Computed values

Within r2SCAN+U shifted to the HSE06 gap, CuNiV4O12 (C2) is found to have an onset of direct absorption at 1 per μm of 3.54 eV, a calculated onset above band gap of 0.18 eV, an onset of direct absorption at 10 per μm of 5.01 eV, a direct absorption at 589 nm of 0.00 per μm and an efficiency of an ideal solar cell 0.5 μm thick by direct absorption of 0.3 %.
Y5RhIr4 (P4/mmm) was studied in r2SCAN, where its states at the Fermi level per eV per atom of its element (Y 4d) equals 0.14, its states at the Fermi level per eV per atom of its element (Rh 4d) equals 0.27 and its states at the Fermi level per eV per atom of its element (Ir 5d) equals 0.30.
As3P (Cmcm) was studied in r2SCAN, where its plasma frequency equals 2.67 eV, its rms Fermi velocity equals 8.87 ×10⁵ m/s, its resistivity times mean free path equals 67.2 ×10⁻¹⁶ Ω m², its lowest plasma frequency equals 1.67 eV, its highest plasma frequency equals 3.92 eV and its resistivity times mean free path along best axis equals 35.3 ×10⁻¹⁶ Ω m².
Within r2SCAN, Mn2Cu2Al3 (Cmmm) is found to have an electrons per atom (filled shells, Mn 3d) of 5.8, a band centre from the Fermi level (filled shells, Mn 3d) of -2.43 eV, an electrons per atom (filled shells, Cu 3d) of 9.7, a band centre from the Fermi level (filled shells, Cu 3d) of -3.76 eV, an electrons per atom (filled shells, Al 3p) of 2.6 and a band centre from the Fermi level (filled shells, Al 3p) of -3.84 eV.